Crystal  Space group  Method  Formation energy [eV per atom]
tantalum titanium silicide TaTi₃Si₄  Pmmm  PET-OMat-S (machine-learned potential)  -0.46